Calculated properties

r²SCAN gives Mg₃Al₃In₂ScO₁₂ [Cm, no. 8] an enthalpy of mixing ΔH_mix from the R3m end members InAlMgO₄ and ScAlMgO₄ of 10.34 meV per atom.